Calculated properties

bond scission in Ru(CH$_2$CHCHCH$_2$)(CO)$_3$* to give Ru(CO)$_3$* and CH$_2$CHCHCH$_2$* on Ru(0001) with a pre-existing CO adlayer of density 7.5 nm⁻², 1.59 nm² cell
functional: RPBE//rev-vdW-DF2
remark: the saddle has no imaginary mode on a rigid slab
saddle-point energy with respect to the gaseous reactant: 2.63 eV

bond-breaking step CH$_3$CH(CH$_3$)OH* → CH$_3$CH(CH$_3$)O* + H* on oxygen-precovered molybdenum (110), 10.7 O nm⁻², 1.12 nm² cell
functional: RPBE//rev-vdW-DF2
remark: the layer has a lower arrangement that the search missed; any barrier to entering the layer is left out
saddle-point energy with respect to the gaseous reactant: 0.53 eV